First-principles data

Within r²SCAN, Au₅Cr [C2/m] is found to have a density of states within about 0.4 eV of the Fermi energy of 0.350 states/eV per atom and a largest atomic spin magnetic moment of 3.933 μ_B.

Mn5Co6Si [Immm] was studied in GGA-PBEsol, where its density of states within about 0.4 eV of the Fermi energy equals 0.678 states/eV per atom, its spin polarisation of the electronic states near the Fermi level equals 74.12 % and its largest atomic spin magnetic moment equals 2.701 μ_B.